Simulation summary

Sc6RhAs2 (P31m, No. 157), point defect Ti(Sc) (12-fold site), 1 in every 18 substituted / MS-PBEl / N(E) within ~0.4 eV of EF: 1.032 states/eV per atom
Pd4Ni4SnGe3 (Fmm2, No. 42) / PBEsol / N(E) within ~0.4 eV of EF: 0.263 states/eV per atom / VRH shear modulus G: 42.27 GPa / E_Hill: 117.4 GPa / maximum zone-centre vibrational frequency of the computational cell: 299.0 cm-1 / alloy formation enthalpy from the P21/m parent compounds PdNiSn and PdNiGe: 26.82 meV per atom / Voigt-Reuss-Hill Poisson ratio ν_VRH: 0.389
Nb2WCN2 (P-6m2, No. 187) / r2SCAN+SOC / N(E) within ~0.4 eV of EF: 0.228 states/eV per atom
SnTe2 (Pa-3), Se substituting for Te, 1 in 16 / r²SCAN (remark: doubtful: the average over energy may be far from the value at the Fermi level itself, and can even change the other way) / N(E) within ~0.4 eV of EF: 0.291 states/eV per atom
CaC6 (P63/mmc, No. 194) / PBEsol / N(E) within ~0.4 eV of EF: 0.210 states/eV per atom / VRH shear modulus G: 105.3 GPa / E_Hill: 260.2 GPa / elastic stiffness c11: 742.8 GPa / elastic stiffness c12: 100.1 GPa / elastic stiffness c13: 34.84 GPa
SrCa2ZnN (P4/mmm, No. 123) / PBEsol / N(E) within ~0.4 eV of EF: 0.702 states/eV per atom
SrZn2In (R3m, No. 160) / HSE12s / N(E) within ~0.4 eV of EF: 0.406 states/eV per atom
FeRh4ZnIn2 (P4/mmm, No. 123) / PBEsol / N(E) within ~0.4 eV of EF: 0.455 states/eV per atom / spin polarisation in the vicinity of the Fermi level: -40.32 % / largest local magnetic moment (spin contribution): 3.284 Bohr magnetons
ScZrFeSi2 (C2/m, No. 12) / HSE06 / N(E) within ~0.4 eV of EF: 0.426 states/eV per atom
Ti2FeIr2PdZn2 (P-4m2, No. 115) / v2-sregTM / N(E) within ~0.4 eV of EF: 0.291 states/eV per atom
BaGa3Si (I4mm, No. 107), point defect V(Si)^×, supercell of 45 atoms / r2SCAN+SOC / N(E) within ~0.4 eV of EF: 0.278 states/eV per atom
Y3AlN (Pm-3m), Si substituting for Al, 1 in 8 / r²SCAN / N(E) within ~0.4 eV of EF: 0.407 states/eV per atom
ordered Ta0.25Nb0.75Co3 (Im-3m, No. 229) / r²SCAN / N(E) within ~0.4 eV of EF: 0.851 states/eV per atom / alloy formation enthalpy from the Pm-3m parent compounds TaCo3 and NbCo3: 0.158 meV per atom
Sr2Au (I4/mcm, No. 140), point defect N(i)^×, supercell of 24 atoms / PBEsol / N(E) within ~0.4 eV of EF: 0.661 states/eV per atom
trigonal BaSi2 (P-3m1), Na substituting for Ba, 11.1% Na / AM05 / N(E) within ~0.4 eV of EF: 0.316 states/eV per atom
BaMgPt2Al (I-4m2, No. 119), point defect Pd(Pt), 1 in every 10 substituted / PBEsol / N(E) within ~0.4 eV of EF: 0.448 states/eV per atom